Simulation summary

Within rev-vdW-DF2, HCOOH(ads) → COOH(ads) + H(ads) on acetylacetonate-covered Ru(10-15) (1.8 ligands/nm²) (1.69 nm² cell, acac: acetylacetonate) (remark: this method missed its lab check on clean surfaces' barriers; the clean surface was searched harder than the layer; the saddle is mainly another motion than the bond's breaking; the clean surface's value is doubtful; the clean surface's cell may differ in width) is found to have a coverage-induced shift of the transition-state energy from its clean-surface value, both relative to the gas phase of -0.23 eV.
Within r2SCAN+rVV10//rev-vdW-DF2, the reaction SiH4* → SiH3* + H* on Si-terminated tetragonal MoSi2(112) precovered with 1.8 C6H6 per nm² (1.65 nm² cell) (remark: the same calculation in rev-vdW-DF2 missed its lab check on clean surfaces' barriers; the clean surface's cell may differ in width; it binds differently on the clean surface) is found to have a coverage-induced shift of the transition-state energy from its clean-surface value, both relative to the gas phase of 0.05 eV.
the reaction Rh(CH2CHCH2)3* → Rh(CH2CHCH2)2(CH2CHCH)* + H* on Rh(111) precovered with 5.1 H per nm² (1.57 nm² cell) was studied in RPBE//rev-vdW-DF2 (remark: the barrier may be far too high, as the path may not begin at the reactant's lowest pose; the barrier may be too low, as DFT didn't follow the whole path), where its coverage-induced shift of the transition-state energy from its clean-surface value, both relative to the gas phase equals -0.14 eV.
the reaction CH3CH(CH3)OH* → CH3CH(CH3)O* + H* on Mo(110) with 1.1 toluene per nm² preadsorbed (simulation cell of 1.75 nm² in the surface plane) was studied in optB88-vdW//rev-vdW-DF2 (remark: the same calculation in rev-vdW-DF2 missed its lab check on clean surfaces' barriers; the clean surface's cell may differ in width), where its coverage-induced shift of the transition-state energy from its clean-surface value, both relative to the gas phase equals 0.07 eV.
the splitting of surface-bound CH3OH into surface-bound CH2OH and H on the iridium (211) surface already carrying 1.6 ethylcyclopentadienyl ligands per square nanometer (simulation cell of 1.82 nm² in the surface plane) was studied in r2SCAN+rVV10//rev-vdW-DF2 (remark: the same calculation in rev-vdW-DF2 missed its lab check on clean surfaces' barriers; the barrier may be too high, as the path starts above the reactants' lowest state; the clean surface's cell may differ in width), where its coverage-induced shift of the transition-state energy from its clean-surface value, both relative to the gas phase equals 0.24 eV.
Within RPBE//rev-vdW-DF2, the reaction TiCl4* → TiCl3* + Cl* on Si-terminated C54-TiSi2(111) precovered with 5.9 I per nm² (1.36 nm² cell) (remark: the layer has a lower arrangement that the search missed; only an estimate, as no saddle converged; it binds differently on the clean surface) is found to have a coverage-induced shift of the transition-state energy from its clean-surface value, both relative to the gas phase of 0.50 eV.
the reaction AlI3* → AlI2* + I* on Al/Sc-terminated Al3Sc(111) precovered with 4.3 N(CH3)2 per nm² (1.16 nm² cell) was studied in rev-vdW-DF2 (remark: this method missed its lab check on clean surfaces' barriers; the layer rearranges into a higher form than its reference, and a lower one may exist; it binds differently on the clean surface), where its coverage-induced shift of the transition-state energy from its clean-surface value, both relative to the gas phase equals 2.27 eV.
the reaction HI* → H* + I* on Ru/Si-terminated CsCl-type RuSi(110) precovered with 5.1 I per nm² (simulation cell of 0.97 nm² in the surface plane) was studied in rev-vdW-DF2 (remark: this method missed its lab check on clean surfaces' barriers; the clean surface's value is doubtful), where its coverage-induced shift of the transition-state energy from its clean-surface value, both relative to the gas phase equals 0.27 eV.
the decomposition SiH3N(CH3)2* → N(CH3)2* + SiH3* at 0.6 iPr-dad nm⁻² precoverage on Co/Si-terminated CoSi(100) (1.56 nm² cell, iPr-dad: 1,4-diisopropyl-1,4-diazabutadiene) was studied in RPBE//rev-vdW-DF2 (remark: only an estimate, as no saddle converged; the clean surface's cell may differ in width), where its coverage-induced shift of the transition-state energy from its clean-surface value, both relative to the gas phase equals -0.04 eV.
the reaction Co(tmeda)Cl2* → Co(CH3N(CH2)CH2CH2N(CH3)CH3)Cl2* + H* on Si-terminated CoSi2(111) precovered with 16.1 Si per nm² (1.49 nm² cell, tmeda: tetramethylethylenediamine) was studied in RPBE//rev-vdW-DF2 (remark: the clean surface was searched harder than the layer; only an estimate, as no saddle converged; a reactant or product has no intact minimum; it binds differently on the clean surface), where its coverage-induced shift of the transition-state energy from its clean-surface value, both relative to the gas phase equals 0.91 eV.
the reaction Ni(dmap)2* → Ni(dmap)* + dmap* on Ni/Si-terminated NiSi(111) precovered with 2.6 H per nm² (1.54 nm² cell, dmap: 1-dimethylamino-2-propoxide) was studied in optB88-vdW//rev-vdW-DF2 (remark: the same calculation in rev-vdW-DF2 missed its lab check on clean surfaces' barriers; the clean surface was searched harder than the layer), where its coverage-induced shift of the transition-state energy from its clean-surface value, both relative to the gas phase equals 0.78 eV.
Within r2SCAN+rVV10//rev-vdW-DF2, the reaction SiHCl3* → SiHCl2* + Cl* on Si-terminated PtSi(011) (axes b < a < c) precovered with 3.8 CH2CHCH2 per nm² (simulation cell of 1.58 nm² in the surface plane) (remark: the same calculation in rev-vdW-DF2 missed its lab check on clean surfaces' barriers; the barrier may be too high, as the path starts above the reactants' lowest state; the layer rearranges into a higher form than its reference, and a lower one may exist; DFT didn't follow the whole path; the clean surface's value is doubtful) is found to have a coverage-induced shift of the transition-state energy from its clean-surface value, both relative to the gas phase of 1.19 eV.
Within RPBE//rev-vdW-DF2, bond scission in SiH3CH3* to give CH3* and SiH3* on Si-terminated Mo3Si(110) with a pre-existing Cl adlayer of 8.9 atoms per nm² (simulation cell of 1.35 nm² in the surface plane) (remark: the layer rearranges into a higher form than its reference, and a lower one may exist; it binds differently on the clean surface) is found to have a coverage-induced shift of the transition-state energy from its clean-surface value, both relative to the gas phase of 4.20 eV.
Within optB88-vdW//rev-vdW-DF2, bond scission in Al(CH3)2Cl* to give Al(CH3)Cl* and CH3* on Al-terminated Al3Ta(110) with a pre-existing F adlayer of 15.1 atoms per nm² (simulation cell of 1.4 nm² in the surface plane) (remark: the same calculation in rev-vdW-DF2 missed its lab check on clean surfaces' barriers; the layer has a lower arrangement that the search missed; the saddle has no imaginary mode on a rigid slab; the surface itself rearranges; counts from the reactant's rearranged layer; the search may have missed a lower arrangement of the layer; may include a further rebuilding of the surface; it binds differently on the clean surface; the clean surface's value is doubtful) is found to have a coverage-induced shift of the transition-state energy from its clean-surface value, both relative to the gas phase of 1.02 eV.
the reaction W(CH3)* → W* + CH3* on Si-terminated tetragonal WSi2(112) precovered with 14.5 Si per nm² (1.24 nm² cell) was studied in r2SCAN+rVV10//rev-vdW-DF2 (remark: the same calculation in rev-vdW-DF2 missed its lab check on clean surfaces' barriers; the search may have missed a lower arrangement of the layer), where its coverage-induced shift of the transition-state energy from its clean-surface value, both relative to the gas phase equals 0.44 eV.
Within RPBE//rev-vdW-DF2, the reaction Ti(CH3)Cl3* → Ti(CH2)Cl3* + H* on Al-terminated γ-TiAl(110) precovered with 6.6 C2H5 per nm² (simulation cell of 1.37 nm² in the surface plane) (remark: the surface itself rearranges; the layer rearranges into a higher form than its reference, and a lower one may exist; may include a further rebuilding of the surface; it binds differently on the clean surface) is found to have a coverage-induced shift of the transition-state energy from its clean-surface value, both relative to the gas phase of 3.60 eV.